Simulation summary

When RbH2ZnOI3 (Cc) is calculated with MACE-MPA-0 (machine-learned potential), the incompressibility is 7 GPa.